Calculated properties

r²SCAN+SOC run on monoclinic GaCa2GeN (No. 11) (remark: The undoped crystal's own electrons and holes change the coefficient by 10 μV/K or more up to 10¹⁹ per cm³ at 300 K, up to 10¹⁹ at 600 K and up to 10²⁰ at 900 K, and the second set's often at heavier doping and lower temperature too. Those values hang on the gap, and on giving electrons and holes the same relaxation time. r2SCAN usually makes a gap too narrow. HSE06 gives these bands a gap of 0.42 eV) finished: intrinsic carrier concentration n_i at T = 300 K = 2.5e+18 per cm³, intrinsic carrier concentration n_i at T = 600 K = 2e+19 per cm³, intrinsic carrier concentration n_i at T = 900 K = 5.2e+19 per cm³
HSE06+SOC run on trigonal Zn2MgN2 (No. 164) finished: intrinsic carrier concentration n_i at T = 900 K = 5e+15 per cm³
HSE06+SOC run on Sr3AlAs3 (Cmce) finished: intrinsic carrier concentration n_i at T = 900 K = 7.8e+15 per cm³
r²SCAN+SOC run on tetragonal Bi2O2Te (No. 139) (remark: The undoped crystal's own electrons and holes change the coefficient by 10 μV/K or more up to 10²⁰ per cm³ at 300 K, up to 10²⁰ at 600 K and up to 10²⁰ at 900 K, and the second set's often at heavier doping and lower temperature too. Those values, of which some even have their sign reversed, hang on the overlap, and on giving electrons and holes the same relaxation time. r2SCAN can close a real gap. HSE06 gives these bands a gap of 0.05 eV) finished: intrinsic carrier concentration n_i at T = 300 K = 3.9e+19 per cm³, intrinsic carrier concentration n_i at T = 600 K = 7.4e+19 per cm³, intrinsic carrier concentration n_i at T = 900 K = 1.2e+20 per cm³
r²SCAN+SOC run on orthorhombic MgAg2GeS4 (No. 31) finished: intrinsic carrier concentration n_i at T = 900 K = 5.2e+15 per cm³
r²SCAN+SOC run on hexagonal PbCuY (No. 186) (remark: The undoped crystal's own electrons and holes change the coefficient by 10 μV/K or more up to 10²⁰ per cm³ at 300 K, up to 10²⁰ at 600 K and up to 10²¹ at 900 K, and the second set's often at heavier doping and lower temperature too. Those values, of which some even have their sign reversed, hang on the overlap, and on giving electrons and holes the same relaxation time. r2SCAN can close a real gap. HSE06 gives these bands no gap) finished: intrinsic carrier concentration n_i at T = 300 K = 3.8e+20 per cm³, intrinsic carrier concentration n_i at T = 600 K = 4.1e+20 per cm³, intrinsic carrier concentration n_i at T = 900 K = 4.7e+20 per cm³
r²SCAN+SOC run on cubic ordered Hg0.125Cd0.875Te (No. 216) (remark: The undoped crystal's own electrons and holes change the coefficient by 10 μV/K or more up to 10¹⁸ per cm³ at 900 K, and the second set's often at heavier doping and lower temperature too. Those values hang on the gap, and on giving electrons and holes the same relaxation time. r2SCAN usually makes a gap too narrow. HSE06 gives these bands a gap of 1.00 eV) finished: intrinsic carrier concentration n_i at T = 600 K = 1.8e+16 per cm³, intrinsic carrier concentration n_i at T = 900 K = 3e+17 per cm³
HSE06+SOC run on In2Se3 (Imm2) finished: intrinsic carrier concentration n_i at T = 600 K = 4.7e+14 per cm³, intrinsic carrier concentration n_i at T = 900 K = 3.4e+16 per cm³
r²SCAN+SOC run on orthorhombic VZn2N3 (No. 36) finished: intrinsic carrier concentration n_i at T = 900 K = 2e+16 per cm³
HSE06+SOC run on orthorhombic Al5Sb3Te3 (No. 25) finished: intrinsic carrier concentration n_i at T = 900 K = 1.3e+16 per cm³
r²SCAN+SOC run on TiRuIrIn (F-43m) (remark: The undoped crystal's own electrons and holes change the coefficient by 10 μV/K or more up to 10²⁰ per cm³ at 300 K, up to 10²⁰ at 600 K and up to 10²⁰ at 900 K, and the second set's often at heavier doping and lower temperature too. Those values, of which some even have their sign reversed, hang on the overlap, and on giving electrons and holes the same relaxation time. HSE06 gives these bands a gap of 0.26 eV) finished: intrinsic carrier concentration n_i at T = 300 K = 1e+20 per cm³, intrinsic carrier concentration n_i at T = 600 K = 1.7e+20 per cm³, intrinsic carrier concentration n_i at T = 900 K = 2.7e+20 per cm³
HSE06+SOC run on tetragonal In2AgAsTe2 (No. 119) finished: intrinsic carrier concentration n_i at T = 300 K = 1.5e+15 per cm³, intrinsic carrier concentration n_i at T = 600 K = 1.6e+17 per cm³, intrinsic carrier concentration n_i at T = 900 K = 1.1e+18 per cm³
HSE06+SOC run on tetragonal In3CuP2S2 (No. 115) finished: intrinsic carrier concentration n_i at T = 600 K = 1.3e+15 per cm³, intrinsic carrier concentration n_i at T = 900 K = 7e+16 per cm³
r²SCAN+SOC run on monoclinic AgPS3 (No. 12) finished: intrinsic carrier concentration n_i at T = 900 K = 2.9e+16 per cm³
r²SCAN+SOC run on monoclinic YSe2 (No. 14) (remark: The undoped crystal's own electrons and holes change the coefficient by 10 μV/K or more up to 10¹⁹ per cm³ at 600 K and up to 10¹⁹ at 900 K, and the second set's often at heavier doping and lower temperature too. Those values hang on the gap, and on giving electrons and holes the same relaxation time. r2SCAN usually makes a gap too narrow. HSE06 gives these bands a gap of 0.54 eV) finished: intrinsic carrier concentration n_i at T = 300 K = 9.7e+16 per cm³, intrinsic carrier concentration n_i at T = 600 K = 3.4e+18 per cm³, intrinsic carrier concentration n_i at T = 900 K = 1.4e+19 per cm³
HSE06+SOC run on orthorhombic GaCa3As3 (No. 62) finished: intrinsic carrier concentration n_i at T = 600 K = 3.4e+15 per cm³, intrinsic carrier concentration n_i at T = 900 K = 1.6e+17 per cm³